DFT results

Calculations on V substituting for Zr (site 2 of 2) in HfZr3O8 (Pmm2) (1 in 12) with DFT (PBE) (remark: doubtful) yield a largest on-site spin moment of 0.731 Bohr magnetons. With PBE+D3(BJ), we obtain for In(Mo) in WMoSSe3 (#156) (substituted fraction x = 1/4) a lattice constant a of 3.316 Å, a c-axis lattice parameter of 12.47 Å, an average bond length at the dopant site (6 nearest neighbors) of 2.625 Å and a lattice volume change on a per-atom basis of 3.338 %. With DFT-LDA, we obtain for a sheet of SnO (Pmn21) (3 layers) an electron affinity χ of 3.52 eV. When SnO (P4/nmm) is measured, the electron affinity is 3.8 eV (printed film about 4 nm thick, UPS). With DFT-LDA, we obtain for the (100) surface of Ti2SiGe3 (C2) (4.3 Å film) a DOS within ~0.2 eV of EF of 0.722 states/eV per atom. Calculations on the (110) surface of Hf2ZrCN2 (I4mm) (6.8 Å film) with PET-OMat-S (machine-learned potential) yield a γ_surf of 1.34 J/m2. With DFT (r2SCAN), we obtain for S substituting for Te (next to 6 In) in In2GaTe3 (P-3m1) (1 in 12) a substitution energy of -0.04 eV. Calculations on the (100) surface of HfSnO4 (Cmmm) (6.8 Å film) with DFT (PBEsol) yield a γ_surf of 0.90 J/m2. With PET-MAD-S 1.6+D3(BJ) (machine-learned potential), we obtain for Mo2S3Te (#11) a formation energy from the elements of -0.85 eV atom⁻¹. With revPBE, we obtain for a (010)-oriented surface of WSiGe (#59) (8.1 Å thick) an electron work function of 4.30 eV. With MACE-MPA-0 (machine-learned potential), we obtain for a (110)-oriented surface of B2 MgSc (7.6 Å thick) a γ_surf of 0.99 J/m2. Calculations on Te(Sb) in AgCuMn2Sb2 (#115) (substituted fraction x = 1/8) with DFT (PBEsol) yield a DOS within ~0.4 eV of EF of 0.572 states/eV per atom, a spin polarization around the Fermi energy of -1.17 %, a total spin moment ms of the cell of 0.677 Bohr magnetons and a largest on-site spin moment of 3.600 Bohr magnetons. With HSE06@PBE, we obtain for the (100) surface of HfGeO4 (Cmmm) (9.8 Å film) an E_vac − E_VBM of 8.95 eV. With DFT (PBEsol), we obtain for the (110) surface of CaBrCl (P2/m) (3.5 Å film) a γ_surf of 0.32 J/m2. Calculations on a sheet of HfSe2 with vdW-DF-cx yield an E_vac − E_VBM of 5.70 eV. With DFT (PBE), we obtain for Ta2NbC3 (#164) an atomic volume of 11.2 A^3/atom. With DFT (PBE), we obtain for a sheet of NbW3S5Se3 (Cm) (1 layer) a DOS within ~0.2 eV of EF of 0.441 states/eV per atom.